Formula; System; Theory; Remark; Result
aqueous Si–N bond cleavage in Si(NH2)(OH)2-N(SiH3)2 (Si3N4 cluster model) by H2O with the assistance of H3PO4; 3 further explicit waters, etchant at 1 mol/L, associative path; r²SCAN-D4/SMD//B3LYP-D4; this method missed its lab check; "ΔG of the reactant complex vs. separated reactants (25 °C) -18.6 kJ/mol; activation free energy from the separated reactants to the first transition state (Si–O bond formation) at 25 °C 14.5 kJ/mol; G(first intermediate, adduct) − G(separated reactants) at 25 °C -1.9 kJ/mol; Gibbs free energy of the second intermediate (adduct) relative to the separated reactants at 25 °C -4.9 kJ/mol; Gibbs free energy of TS3 (H transfer) relative to the separated reactants at 25 °C -5.3 kJ/mol; free energy of adduct intermediate IM3 with respect to the isolated reactants at 25 °C -16.6 kJ/mol"
aqueous cleavage of the B-O bond of B(OH)2-OPO(OH)2 (a cluster model of borophosphosilicate glass) by HF; 3 further explicit waters, etchant at 1 mol/L, associative path; DLPNO-CCSD(T)/CBS//B3LYP-D4 plus ωB97M-V/SMD solvation; this method missed its lab check; "ΔG of the reactant complex vs. separated reactants (25 °C) 0.2 kJ/mol; G(TS1) − G(separated reactants) for B–F bond formation with H transfer at 25 °C 40.1 kJ/mol; Gibbs energy of the addition intermediate at 25 °C measured from the isolated reactants -9.2 kJ/mol; Gibbs free energy of TS2 (B–O bond cleavage) relative to the separated reactants at 25 °C 3.5 kJ/mol; G_rel of the product complex (25 °C, reference: infinitely separated reactants) -13.5 kJ/mol"
aqueous cleavage of the Hf-O bond of HfF3-OSi(OH)3 (a cluster model of a silicate of Hf) by water; 3 further explicit waters, in pure water, hydrolysis; LC-ωPBE-D3(BJ)/SMD//B3LYP-D4; "this method missed its lab check; includes the metal's uptake of water; the metal may hold too few waters; forms with a further bridge, which can be much lower, were left out"; "ΔG of the reactant complex vs. separated reactants (25 °C) -85.3 kJ/mol; G_rel of the product complex (25 °C, reference: infinitely separated reactants) -58.3 kJ/mol"
Si-Si oxidation in Si(SiH3)(OH)2-SiH3 (Si cluster model) by aqueous H2O2 + HF; 3 further explicit waters, etchant at 1 mol/L, its parts already together, multistep oxidation; ωB97M-V/SMD//B3LYP-D4; this method missed its lab check; "ΔG of the reactant complex vs. separated reactants (25 °C) 16.0 kJ/mol; G(TS1) − G(separated reactants) for Si–O bond formation with H transfer at 25 °C 73.6 kJ/mol; Gibbs energy of the addition intermediate at 25 °C measured from the isolated reactants 68.0 kJ/mol; relative Gibbs energy of TS2 at 25 °C (forming Si–O, breaking Si–Si and O–O, 2 H transfers, separated reactants = 0) 89.4 kJ/mol; G_rel of the product complex (25 °C, reference: infinitely separated reactants) -537.9 kJ/mol"